First-principles data

bare tetragonal SrTiO3(001), SrO-ended, ordered monolayer of the phosphonic acid C18H39O3P (R-PO(OH)2 → RPO3H* + H*, R = octadecyl, H* on a surface anion) by rev-vdW-DF2 (remark: not checked against measurements; a small difference, which magnifies errors; at one density or more, protons moved, so the layer isn't quite the equation's product; at one density or more, includes a rearrangement of the surface) -> differential reaction energy per molecule from 2.20 to 3.30 molecules/nm² (negative = favorable) -4.4 eV, differential reaction energy per molecule from 3.30 to 4.95 molecules/nm² (negative = favorable) -3.4 eV